TiMo3 (space group R-3m) by PET-OMAD-S (machine-learned potential) (remark: without LO-TO splitting) => highest-frequency Γ mode without LO–TO splitting 280 cm-1